DFT results

Ti2SiGe (space group P2/m), +3% biaxial strain in the (001) plane, other dimensions held by DFT-PBEsol -> average nearest-neighbor distance 2.658 angstrom, shortest Si nearest-neighbour distance 2.636 angstrom, longest Si–neighbour distance in the first coordination sphere 2.942 angstrom
WTiO4 (space group Cmmm) by PET-MAD-S 1.6 (machine-learned potential) -> average volume per atom 10.8 Å³/atom
Fe2Ga (space group Cmmm, no. 65), under an applied pressure of 6 GPa by DFT-PBEsol -> average volume per atom 11.4 Å³/atom
Ir3Si (space group Pm-3m, no. 221), in the Ni3Si lattice by SevenNet-l3i5 (machine-learned potential) -> elastic stiffness coefficient c11 -3.37 GPa, elastic stiffness coefficient c12 -4.76 GPa, elastic stiffness coefficient c44 311.2 GPa
NaLaZr2O6 (space group Amm2) by GW (G0W0 from PBE) -> calculated bandgap 5.16 eV
KMo3Se3 (space group P63/m, no. 176) by DFT (LDA) -> mass per unit volume 6.285 g/cm³, average nearest-neighbor distance 2.696 angstrom, length of lattice vector a 8.807 angstrom, cell parameter along the c axis 4.436 angstrom, average nearest-neighbor distance at the 4-coordinate Se site 2.626 angstrom [expt.: a = 9.022 Å]
rock-salt LaP (space group Fm-3m) by RPBE (remark: doubtful) -> density of states N(E) averaged over approximately EF ± 0.2 eV 0.058 states/eV per atom
Al4PSb3 (space group Pmm2, no. 25) by DFT-PBEsol -> bulk modulus K 60 GPa
SiSn (space group P3m1, no. 156), biaxially strained by -1% in the (11-20) plane by MACE-MPA-0 (machine-learned potential) -> strain energy per atom 1.611 meV per atom, mean in-plane stress σ∥ (positive = tensile) -0.948 GPa
Fe2AlO4 spinel (space group Fd-3m, no. 227) by DFT-PBEsol -> density of states N(E) averaged over approximately EF ± 0.4 eV 0.456 states/eV per atom, electron spin polarization in an energy window around EF -65.14 %, largest single-site spin moment (m_max) 3.822 Bohr magnetons
Co2CrSi (space group Fm-3m) by DFT-PBE -> density of states N(E) averaged over approximately EF ± 0.2 eV 0.547 states/eV per atom, mean Fermi velocity ⟨vF⟩ 1.982 10⁵ m/s, electron spin polarization in an energy window around EF 99.80 %, isotropic shear modulus μ (Hill approximation) 95.93 GPa, VRH-averaged elastic modulus E 252.1 GPa, elastic stiffness coefficient c11 293.2 GPa
ThCr2Si2-type BaRu2As2 by DFT-PBEsol (remark: without LO-TO splitting) -> highest optical phonon frequency at Γ 283 cm-1